Computed values

crystal, symmetry, system, method, work function [eV]
C15 Al2Sr (110), -, SrAl termination above Al, r²SCAN, 2.83
YbMo6S8, R-3, "(01-12) surface, ending in S over half a plane of S and Mo", r²SCAN, 5.19
La2Cu2In, P4/mbm, "(100) surface, ending in La over Cu", r²SCAN, 2.67
Ca2Ir2O7 (100), Fd-3m, 2 O (out of 5 O) termination above O, r²SCAN, 4.82
BS3Sc4 (010), Cmmm, Sc2BS termination above Sc, r²SCAN, 3.61
Al2NiZr6 (0001), P-62m, Zr3Ni termination above Zr3Al2, r²SCAN, 3.31
ThCr2Si2-type Co2P2Sr (101), -, half a plane of Sr termination above Co, r²SCAN, 2.60
FeS8Ti4 (11-1), C2/m, 2 S termination above 2 Ti, r²SCAN, 5.02
TbMgSn, I4/mmm, "(110) surface, ending in Mg over TbSn", r²SCAN, 3.61
Al4Ba2Ga3Mg (001), P-4m2, Ba termination above Ga, r²SCAN, 2.06
half-Heusler BiNiY (100), F-43m, Ni termination above YBi, r²SCAN, 3.42
Pd16S7, I-43m, "(111) surface, ending in S over Pd", r²SCAN, 5.25
AlCMn2 (10-11), P63/mmc, Mn termination above C, r²SCAN, 4.25
Al9Sr5 (0001), R-3m, half a plane of Sr termination above Al, r²SCAN, 2.47
zirconium dodecaboride (ZrB12), Fm-3m, "(100) facet, ZrB4 termination above 4 B", r²SCAN, 3.91
Co12Hf2P7 (0001), P-6, HfCo6P3 termination above HfCo6P4, r²SCAN, 4.49
Heusler Co2ZrSn, Fm-3m, "(111) surface, ending in Zr over Co", r²SCAN, 2.84
AlCoFe14 (111), Cmmm, Fe7Al termination above Fe7Co, r²SCAN, 4.77
TiFeSb, F-43m, "(100) surface, ending in TiSb over Fe", r²SCAN, 3.76
DyPd2Ga, Pnma, "(101) surface, ending in Dy over Dy and Pd2Ga", r²SCAN, 3.18
Rh5Ti3 (201), Pbam, TiRh termination above Rh, r²SCAN, 4.56
Rh6Sn4B, P63/mmc, "(10-11) surface, ending in Rh over Sn", r²SCAN, 4.48
SrCaCuSi3, Fmmm, "(111) surface, ending in CuSi over SrCa", r²SCAN, 3.28
Al7O16Sr6 (110), I-43d, "half a plane of Al2O4 termination above Al, O, SrO2, AlO, Sr, 2 O, Sr2Al, 2 O, Sr, AlO, SrO2, O, Al and Al2O4", r²SCAN, 3.30
A15 Mo3Al, Pm-3n, "(110) surface, ending in Al over Mo", r²SCAN, 4.28
Lu2CoAl3, P63/mmc, "(0001) surface, ending in half a plane of Lu over 3 Al", r²SCAN, 2.79
L12 In3Sc (100), -, 2 In termination above ScIn, r²SCAN, 4.27
Ga2Zr (001), Cmmm, 3 Ga termination above Zr2Ga, r²SCAN, 4.06
BaAu2GeTe4, I222, "(011) surface, ending in Te over Au", r²SCAN+rVV10, 4.92
Mg24Y5 (211), I-43m, 2 Mg termination above Y2Mg2, r²SCAN, 3.36
MnSiTb (102), P4/nmm, Si termination above Tb and Mn, r²SCAN, 3.80
NbRhSb (111), F-43m, Nb termination above Rh, r²SCAN, 4.21